Compound  Case  Method  Remark  E(+2/+1) − EV in terms of the 4H-SiC valence band edge [eV]  E(+1/0) − EV in terms of the 4H-SiC valence band edge [eV]  E(0/-1) − EV in terms of the 4H-SiC valence band edge [eV]
Si vacancy near the interface of SiO2 on the (1-100) face of 4H-SiC  on the 4H-SiC side, 5.5 Å from interface 1, site with 4 C nearest neighbors  TASK  one site in one model; the defect moves or rebonds away from this site; the same calculation in HSE06 missed its lab check  1.00  1.90  1.00